DFT results

When C hopping between interstitial positions in diamond-cubic Ge in Fd-3m (path: the lowest for long-range travel, charge 0) is calculated with r2SCAN (remark: this method missed its lab check), the migration energy Em at ΔV/V0 = -1.5% (hydrostatic) is 0.584 eV, the migration energy Em at ΔV/V0 = +1.5% (hydrostatic) is 0.542 eV, the Em at -2% biaxial (001) in-plane strain, most favourable orientation is 0.834 eV, the Em at +2% biaxial (001) in-plane strain, most favourable orientation is 0.628 eV, the lowest migration barrier over all orientations with uniaxial stress along [110] giving -1% strain is 0.661 eV and the lowest migration barrier over all orientations with uniaxial stress along [110] giving +1% strain is 0.539 eV.
When O on N's site in wurtzite GaN in P63mc (charge +1, no free-carrier scattering, 1e20 defects/cm³, averaged over directions) is calculated with PBEsol (partly with r2SCAN force constants) + T-matrix and Boltzmann transport (remark: the same calculation in r2SCAN missed its lab check on dopants that give free carriers; the defect's scattering is probably a little low), the relative lowering of the 300 K lattice thermal conductivity is 18 % and the thermal resistivity increment ΔW (300 K) is 0.98 m K/kW.
When one added water molecule (whole or as two hydroxyls) in amorphous In-Zn oxide (In:Zn = 5:1) (at a site beside a void where it rests at charge 0 as two hydroxyls, with O bonded to In at 2.23 Å, In at 2.32 Å, In at 2.50 Å, and O bonded to In at 2.14 Å, In at 2.31 Å, In at 2.41 Å) is calculated with HSE06 (relaxed in HSE06) (remark: a learned potential made the glass; not checked against measurements, and a related check on crystals missed; one site in one model), the energy difference ΔE (two hydroxyls minus intact molecule) is -0.34 eV.
When a Zn atom (bonded to 4 O; 2.81 Å from the defect) at an O vacancy holding two H (charge +2; as one H on metal and a hydroxyl; the missing O was bonded to 2 Ga and 1 Zn; nearest metals Ga at 1.7 Å, Ga at 2.1 Å, Zn at 2.2 Å, Zn at 3.3 Å and Zn at 3.5 Å) in non-crystalline Ga-Zn oxide of metal composition Ga:Zn = 1:1 is calculated with LAK on r2SCAN geometries (remark: such values missed their lab check; a learned potential made the glass), the zinc-67 quadrupolar coupling C_Q is 31.5 MHz.
When dissociative electron ionisation of an isolated WH2F4 molecule giving neutral WH2F3, F⁺ and 2 outgoing electrons is calculated with PBE0-D3(BJ)//ωB97X-D3(BJ) (remark: not checked against measurements), the thermodynamic threshold energy at 0 K is 22.21 eV.
We ran r2SCAN molecular dynamics on the Si recoil in Si3N4 (β-Si3N4 type, site 4-fold coordinated by N, 182-atom simulation cell at 0 K, initial velocity along [-0.23 -0.31 0.54 1], 41° from head-on with a bonded atom, N lying 3.8 Å along the initial line of flight and 0.8 Å off it) and found that its maximum PKA displacement at a recoil energy of 35.7 eV is 2.59 Å, its maximum PKA displacement at a recoil energy of 42.8 eV is 2.94 Å, its maximum PKA displacement at a recoil energy of 51.4 eV is 3.48 Å, its maximum PKA displacement at a recoil energy of 56.3 eV is 4.03 Å and its maximum PKA displacement at a recoil energy of 61.6 eV is 4.45 Å.
We ran HSE06 on V_O–N complex near the a-HfO2/a-In3GaZn2O8 interface (0.0 Å deep in a-HfO2, measured from interface 2) (remark: one site in one model) and found that its total spin magnetisation in charge state +1 is 0.00 μB, its d(N–O), shortest bond of the N atom, q = +1 is 1.49 Å and its atomic charge of N in the intrinsic atomic orbital basis, charge state +1 is -0.60 e.
When the aqueous half-reaction [Cu(C3H4N2)(H2O)5]²⁺ + e⁻ ⇌ [Cu(C3H4N2)(H2O)3]⁺ + 2 H2O (ligand, in any protonation state: pyrazole) is calculated with ωB97M-V/SMD//B3LYP-D4 with no outer waters and a literature proton hydration energy (remark: this method missed its lab check; the method's mean absolute error on like measurements is 0.49 V), the standard reduction potential vs. SHE is 0.76 V.
When Pd2Al in Pnma (r2SCAN structure, axes b < a < c) is calculated with LAK, the mean Fermi velocity vF is 6.81 ×10⁵ m/s.
When C on P's site in zinc-blende InP in F-43m (charge -1, no free-carrier scattering, 1e20 defects/cm³, 300 K, relaxation-time approximation) is calculated with HSE06 (partly with r2SCAN force constants) + T-matrix and Boltzmann transport (remark: the same calculation in r2SCAN missed its lab check on dopants that give free carriers; the defect's scattering is probably a little low), the vibrational frequency below which modes carry 50% of the phonon heat flux is 1.4 THz and the phonon mean-free-path threshold below which 50% of heat conduction occurs is 740 nm.
We ran PBEsol ΔSCF on r2SCAN+rVV10 geometries on an O atom (bonded to C and Si, and to Hf of the surface) of intact adsorbed SiMe3(OEt) on am-HfO2 with a surface OH concentration of 6.7 per nm² (surface concentration Γ = 0.84 nm⁻²) (remark: its lab check passed, but had no case like this; one small patch, and a learned potential made the glass) and found that its O 1s binding energy (referenced to the vacuum level of the adsorbate-free surface, calibrated to one measured line) is 537.11 eV and its oxygen 1s core-electron binding energy shift (ΔCEBE) from the same level in the substrate is 2.60 eV.
When an In atom (neighbours O at 2.10, 2.10, 2.15, 2.24, 2.25 and 2.32 Å; nearest metal Ga at 2.92 Å; 4.6 Å from the defect) at interstitial H (charge 0; as H on metal; nearest metals Ga at 2.2 Å, In at 2.8 Å, Ga at 2.8 Å, Ga at 3.0 Å and Ga at 3.1 Å) in amorphous In-Ga oxide (In:Ga = 1:5) is calculated with LAK on r2SCAN geometries (remark: a learned potential made the glass; the structure isn't a minimum in HSE06; the isotropic part lacks core polarization; this form is never the stable one in HSE06), the ¹¹⁵In Fermi contact hyperfine coupling is 36.9 MHz, the ¹¹⁵In hyperfine coupling tensor principal component (smallest in magnitude) is 34.3 MHz, the intermediate-magnitude principal value of the ¹¹⁵In hyperfine tensor is 34.6 MHz and the ¹¹⁵In A-tensor principal value (largest by absolute value) is 41.8 MHz.